C₆H₂Br₂Cl₃NO (P2₁/c) / r2SCAN+rVV10 / minimum H–N interatomic distance 1.02 angstrom / minimum C–H interatomic distance 1.08 angstrom / minimum C–O interatomic distance 1.22 angstrom / minimum C–N interatomic distance 1.34 angstrom / nearest-neighbour spacing d(C–C) 1.39 angstrom / minimum C–Cl interatomic distance 1.76 angstrom
Na₂RuO₃ (C2/m) / r2SCAN / minimum Ru–O interatomic distance 1.98 angstrom / minimum Na–O interatomic distance 2.23 angstrom
Y5CuBi3 (P-62m) / r2SCAN+rVV10 / nearest-neighbour spacing d(Cu–Cu) 2.75 angstrom / minimum Y–Cu interatomic distance 2.79 angstrom / minimum Y–Bi interatomic distance 3.14 angstrom / nearest-neighbour spacing d(Y–Y) 3.21 angstrom
K₃CeF₇ (Cm) / r2SCAN / minimum Ce–F interatomic distance 2.21 angstrom / minimum K–F interatomic distance 2.60 angstrom
Tl₂SrNpBr₈ (P2/m) / r2SCAN+rVV10 / minimum Np–Br interatomic distance 2.71 angstrom / minimum Sr–Br interatomic distance 2.98 angstrom / minimum Tl–Br interatomic distance 3.09 angstrom
C20H11NO2 (C2/c) / r2SCAN+rVV10 / minimum C–H interatomic distance 1.08 angstrom / minimum C–O interatomic distance 1.23 angstrom / nearest-neighbour spacing d(C–C) 1.38 angstrom / minimum C–N interatomic distance 1.39 angstrom
LiTlInCl₆ (P312) / r2SCAN+rVV10 / minimum In–Cl interatomic distance 2.52 angstrom / minimum Li–Cl interatomic distance 2.52 angstrom / minimum Tl–Cl interatomic distance 2.83 angstrom
Ca₂Y₃Te₆ (C2/m) / r2SCAN+rVV10 / minimum Y–Te interatomic distance 3.07 angstrom / minimum Ca–Te interatomic distance 3.13 angstrom
BaAu₂Zn (R-3m) / r2SCAN / minimum Au–Zn interatomic distance 2.71 angstrom / minimum Ba–Au interatomic distance 3.40 angstrom
Sb₅O₇F (C2/m) / r2SCAN+rVV10 / minimum Sb–O interatomic distance 1.95 angstrom / minimum Sb–F interatomic distance 2.11 angstrom
KPbPuCl₆ (P4₂nm) / r2SCAN+rVV10 / minimum Pu–Cl interatomic distance 2.72 angstrom / minimum Pb–Cl interatomic distance 2.88 angstrom / minimum K–Cl interatomic distance 3.00 angstrom
K₅AuP₂ (P6₃/mmc) / r2SCAN+rVV10 / minimum Au–P interatomic distance 2.38 angstrom / minimum K–P interatomic distance 3.19 angstrom / minimum K–Au interatomic distance 3.23 angstrom